First-principles data

Within DFT-r2SCAN, •Ge(Ge)_3 with added OH near the interface between GeO2 and Ge(001) (1.4 Å into the Ge from interface 2) (remark: one site in one model; the passivant also bonds to other atoms; its depth differs with its charge; this method missed its lab check) is found to have a O-H bond length (charge state 0) of 0.987 Å, a harmonic O-H stretch wavenumber (charge state 0) of 3288 cm-1, an anharmonic O-H stretch wavenumber (charge state 0) of 2963 cm-1, a harmonic O-D stretch wavenumber (charge state 0) of 2394 cm-1 and an anharmonic O-D stretch wavenumber (charge state 0) of 2224 cm-1.
H-decorated O vacancy near the interface of amorphous HfO2 on amorphous SiO2 (5.5 Å into the amorphous HfO2 from interface 1) was studied in DFT-r2SCAN (remark: one site in one model; the passivant doesn't stay bonded at the defect; this method missed its lab check), where its O-H bond length (charge state +3) equals 1.020 Å, its harmonic O-H stretch wavenumber (charge state +3) equals 2608 cm-1, its anharmonic O-H stretch wavenumber (charge state +3) equals 2014 cm-1, its harmonic O-D stretch wavenumber (charge state +3) equals 1898 cm-1 and its anharmonic O-D stretch wavenumber (charge state +3) equals 1581 cm-1.